{"compound": "NbMo2Si6", "space_group": "C222", "method": "DFT (r2SCAN)", "ΔHf [eV/atom]": -0.46}
{"compound": "BaMgAs2", "space_group": "Fmm2", "method": "r²SCAN+rVV10", "volume [Å³/atom]": 27.0}
{"compound": "Ag2Sc2ZrS6", "space_group": "P-31m", "method": "r²SCAN shifted to the HSE06 gap", "RI at 589 nm (polarization ⊥ c)": 3.51, "RI at 589 nm (along c)": 3.76}
{"compound": "Cs5In(P2Se6)2", "space_group": "P42/m", "method": "r²SCAN+rVV10", "computed direct band gap [eV]": 1.54}
{"compound": "CaCoPN", "space_group": "P4/nmm", "method": "DFT (r2SCAN)", "shear modulus μ [GPa]": 90.1, "Young modulus [GPa]": 224, "lateral contraction ratio ν": 0.24, "density [g/cm^3]": 4.55, "bulk modulus −V(∂P/∂V) [GPa]": 146, "universal anisotropy factor AU": 0.21}
{"compound": "Sr2CuRuO6", "space_group": "Cm", "method": "DFT (r2SCAN)", "computed direct band gap [eV]": 0.37}
{"compound": "Na6PdAu2", "space_group": "R-3m", "method": "DFT (r2SCAN)", "density of states at the Fermi level [per eV per atom]": 0.33}
{"compound": "BaCo2In3", "space_group": "Cmcm", "method": "DFT (r2SCAN)", "remark": "metallic, and in good metals electrons carry most of the heat", "bulk/shear modulus ratio": 1.78, "longitudinal sound velocity vL [km s⁻¹]": 3.82, "transverse sound velocity [km s⁻¹]": 2.16, "mean sound speed [km s⁻¹]": 2.41, "θ_Debye [K]": 253, "κL,min [W/(m·K)]": 0.56}
{"compound": "ThPb", "space_group": "I41/amd", "method": "DFT (r2SCAN)", "spectral width of the indefinite-permittivity range [eV]": 0.00, "mean interband ε″ (800–2500 nm)": 40}
{"compound": "Dy2RuB6", "space_group": "Pbam", "method": "DFT (r2SCAN)", "ΔHf [eV/atom]": -0.76}
{"compound": "C7H13Cl3HgN2", "space_group": "Cc", "method": "r²SCAN+rVV10", "me* at 4° from c [m0]": 1.6, "effective electron mass at 4° to the a* axis [m0]": 3.8, "electron effective mass along [010] [m0]": 4.1}
{"compound": "La2Pd4AgSn3", "space_group": "P-4m2", "method": "DFT (r2SCAN)", "density of states at the Fermi level [per eV per atom]": 0.59}